Calculated properties

We ran r²SCAN on the hydrogen-aluminum pair (H_i–Al_Ge) in α-quartz GeO2 (charge 0, C1 symmetry, local vibrational mode: the 3rd highest of 6, in a phonon gap) (remark: its lab check passed, but had no case like this) and found that its harmonic wavenumber is 675 cm-1, its ω_harm (defect H → D) is 656 cm-1 and its ω_harm (¹⁶O→¹⁸O, one O at 0.98 Å from defect H) is 670 cm-1.

We ran r2SCAN+rVV10 on the band of the Si-O stretch of O bonded to Mo and Si (mixed with the Mo-O stretch of O bonded to Mo and Si; one mode per cell) at the reacting site after the step O-MoOCl3* + NH3 → O-MoOCl2(NH2)* + HCl (earlier: MoOCl4 binds at O-H and loses Cl as HCl) on hydroxylated (101) face of α-cristobalite SiO2 with 4.9 OH nm⁻² present as single silanols (lateral cell size 1.6 nm²) (remark: such values missed their lab check in r2SCAN+rVV10; the product may have lower forms) and found that its harmonic wavenumber is 1013 cm-1 and its harmonic frequency of the deuterated isotopologue (D replacing H) is 1006 cm-1.